Computed values

| Formula | Space group | System | Method | Remark | Result |
|---|---|---|---|---|---|
| AlN | - | vacancy-Ge pair (Va_N–Ge_Al), net spin 0 μB at charge -2 and 1 μB at charge -3 | r2SCAN | - | mass-weighted structural difference ΔQ = (Σ m_i ΔR_i²)^½ between charge states -2 and -3 2.41 amu^½ Å; largest shift in atomic position between the relaxed -2 and -3 charge states 0.38 Å |
| monoclinic HfO2 | P21/c | interstitial W, net spin 0 μB at charge +4 and 1 μB at charge +3 | r2SCAN | the spin is unsure | mass-weighted structural difference ΔQ = (Σ m_i ΔR_i²)^½ between charge states +4 and +3 2.43 amu^½ Å; largest shift in atomic position between the relaxed +4 and +3 charge states 0.14 Å |
| 4H-SiC | - | vacancy-P pair (Va_C–P_Si), on the hexagonal site of Si and the quasi-cubic site of C, net spin 1 μB at charge 0 and 0 μB at charge -1 | HISS | - | mass-weighted structural difference ΔQ = (Σ m_i ΔR_i²)^½ between charge states 0 and -1 2.40 amu^½ Å; largest shift in atomic position between the relaxed 0 and -1 charge states 0.33 Å |
| GaN | - | vacancy-Cd pair (Va_Ga–Cd_Ga), net spin 2 μB at charge 0 and 3 μB at charge -1, in a metastable form at charge 0 | r2SCAN | the same atoms are lower as another defect; may be a broken-symmetry spin state; the spin is unsure | mass-weighted structural difference ΔQ = (Σ m_i ΔR_i²)^½ between charge states 0 and -1 1.26 amu^½ Å; largest shift in atomic position between the relaxed 0 and -1 charge states 0.10 Å |
| alpha-Al2O3 | R-3c | Cu interstitial (Cu_i), net spin 2 μB at charge +3 and 1 μB at charge +2 | r2SCAN | - | mass-weighted structural difference ΔQ = (Σ m_i ΔR_i²)^½ between charge states +3 and +2 1.21 amu^½ Å; largest shift in atomic position between the relaxed +3 and +2 charge states 0.12 Å |
| quartz (SiO2) | P3_221 | vacancy-Al pair (Va_O–Al_Si), net spin 0 μB at charge +1 and 1 μB at charge 0, in a metastable form at charge 0 | r2SCAN | one charge is never the lowest (negative U) | mass-weighted structural difference ΔQ = (Σ m_i ΔR_i²)^½ between charge states +1 and 0 4.03 amu^½ Å; largest shift in atomic position between the relaxed +1 and 0 charge states 0.66 Å |
| Si | - | Ni-Al pair (Ni_i–Al_Si), net spin 1 μB at charge 0 and 0 μB at charge -1 | HISS | - | mass-weighted structural difference ΔQ = (Σ m_i ΔR_i²)^½ between charge states 0 and -1 2.07 amu^½ Å; largest shift in atomic position between the relaxed 0 and -1 charge states 0.24 Å |